Simulation summary

a shorted capacitor of wurtzite Al0.67Sc0.33N (0001) between Ti-ended TiN(111) electrodes, 8 cation planes thick, ordered alloy with zigzag chains of the rarer cation, rock-salt TiN strained to fit the film, abrupt single-domain model, with Sc in place of all the outermost cations at its top interface, polarized away from the top interface
functional: HSE06 band edges on the r2SCAN+rVV10 line-up
remark: this method missed its lab check; the electrode is strained by up to 5.6%; carriers spilled into the film in r2SCAN+rVV10, so barriers and fields reflect a pinned band edge, not the interface
n-type SBH (polarization away from the interface): -0.30 eV
n-type SBH (polarization into the interface): 2.21 eV
hole injection barrier at the electrode from which the polarization points away: 4.76 eV
depth of the valence-band maximum below the electrode Fermi level (P toward the interface): 2.25 eV